Simulation summary

| compound | space group | system | method | remark | result |
|---|---|---|---|---|---|
| P-site vacancy close to the Al2O3/InP(001) interface (In-terminated substrate) | - | 2.0 Å into the InP from interface 1, the upper cation-terminated (001) face of InP against Al2O3, at a site bonded to 4 In, Fermi level at the VBM of InP, against black P | r²SCAN | one site in one model; includes a wider rearrangement of the stack; a charge may be bound only by the small cell; not checked against measurements | formation energy, charge state 0 1.90 eV |
| β-Si3N4(0001) (6.0 OH/nm², 6.0 NH/nm²) after uptake of 5.3 HF/nm² | - | removal of one surface atom as NH3(g), 1.50 nm² slab cell | r2SCAN+rVV10 | not checked against measurements; a rebuilt layer, which a real surface needn't reach; an upper bound; the starting surface has a lower form | minimum removal energy over the sites sampled, any ligands coming from the surface 0.58 eV |
| hydrogen interstitial (H_i) in a-In-Ga-Mg-O with In:Ga:Mg = 1:1:1 | - | -1 charge state, H–In and H–Mg bond lengths 1.85 and 2.02 Å, shortest H···O distance 2.56 Å | r²SCAN | a learned potential made the glass; this method's wavenumbers just missed their lab check | highest harmonic vibrational frequency of H 1455 cm^-1; Bader charge of H -0.54 e |
| V_O defect in amorphous In-Si oxide, In/Si = 5/1 | - | - | HSE06 (relaxed in HSE06) | a learned potential made the glass; probably too shallow; leaves out levels buried in the valence band; some of its traps are shallow in r2SCAN, and may ionise in a larger cell | inter-site standard deviation of the occupied defect-state Kohn-Sham eigenvalue, charge 0 0.43 eV |
| ordered Mg0.125Zn0.875Se | F-43m, #216 | P_Mg, ordered phase of the alloy | r2SCAN with HSE06 band edges | - | ZPL position for hole capture by a center of charge 0 1.65 eV; dFC (hole capture, initial charge state 0) 0.82 eV; average phonon energy for hole capture in charge state 0 11 meV; Huang–Rhys factor (lower bound) for hole capture in the 0 charge state 77.6; classical barrier for nonradiative hole capture in charge state 0 0.21 eV; spectral width of the emission at T = 300 K (h⁺ capture, initial q = 0) 0.49 eV |
| gaseous Se(OMe) | - | name: methoxoselenium | binary-encounter-Bethe (BEB) theory on G0W0 levels//ωB97X-D3(BJ) | not checked against measurements | Maxwellian electron-impact ionization rate coefficient at Te = 2 eV 3.9e-16 m³/s; Maxwellian electron-impact ionization rate coefficient at Te = 3 eV 2.6e-15 m³/s; Maxwellian electron-impact ionization rate coefficient at Te = 5 eV 1.5e-14 m³/s; Maxwellian electron-impact ionization rate coefficient at Te = 10 eV 6.8e-14 m³/s |
| elementary step CHCC* → CCC* + H* on the Al/Cu-terminated η2-CuAl(001) surface, with cell axes ordered b < c < a | - | - | rev-vdW-DF2 | this method missed its lab check | activation energy from the adsorbed reactant 2.21 eV |
| atomic Cl adsorbate on Si-terminated CoSi2(111) with a preadsorbed Cl density of 9.9 per nm² | - | slab cell with a surface area of 1.12 nm² | r2SCAN+rVV10//rev-vdW-DF2 | the same calculation in rev-vdW-DF2 missed its lab check on clean surfaces; the surface itself rearranges; the layer rearranges into a lower form than its reference; the layer has a lower arrangement that the search missed; may include a further rebuilding of the surface | ΔE_ads (negative for stable adsorption) -2.36 eV |
| pristine Ti(0001) | - | surface Ti atom (bonded to 9 Ti, and to O, F and C of the adsorbate; level with the adsorbate-free surface's top heavy atom) beside reacted hexafluoroacetylacetone (enol) (split into C5HF4O2 (on Ti), 2 × F (on Ti) and H (on Ti)), surface coverage 0.84 nm⁻² | RPBE ΔSCF on r2SCAN+rVV10 geometries | its lab check passed, but had no case like this; other products may be lower | binding energy of the Ti 2p3/2 photoemission line (zero at the Fermi level, calibrated using one measured line) 454.03 eV; ΔBE(Ti 2p3/2) vs. the substrate peak 0.30 eV |
| reaction Ir(MeCp)(cod)* + O* → Ir(cyclo[CH2CH2CHCHCH2CHCHCH])(MeCp)* + OH* on Ir(100) | - | cod: 1,5-cyclooctadiene | optB88-vdW//rev-vdW-DF2 | this method puts whole depositions too far uphill; an adsorbate's ring lies on the surface, and has nearly left its metal; close to its periodic image, so may depend on the cell's size | ΔrE for separately adsorbed species -3.18 eV |
| H-covered 4H-SiC(0001) with one adatom bound to each topmost Si | - | etch step (*C)3Si• + CF4(g) → (*C)3SiF + CF3(g) (the dangling bond taking F from CF4), A_cell = 0.98 nm² | r2SCAN+rVV10 | on the hexagonally stacked one of this polytype's two terraces; charges from the smooth valence density | q_Bader(reacting Si) at the TS 2.44 e; q_Bader(reacting C) at the TS 2.30 e; q_Bader(reacting F) at the TS -0.64 e |
| gaseous CoCp(CO)(py) | - | name: carbonyl(cyclopentadienyl)(pyridine)cobalt | binary-encounter-Bethe (BEB) theory on Hartree-Fock orbitals with an ωB97M-V threshold | not checked against measurements; a ground state's spin is unsure | Maxwellian electron-impact ionization rate coefficient at Te = 2 eV 1.9e-15 m³/s; Maxwellian electron-impact ionization rate coefficient at Te = 3 eV 9.2e-15 m³/s; Maxwellian electron-impact ionization rate coefficient at Te = 5 eV 4.3e-14 m³/s; Maxwellian electron-impact ionization rate coefficient at Te = 10 eV 1.9e-13 m³/s |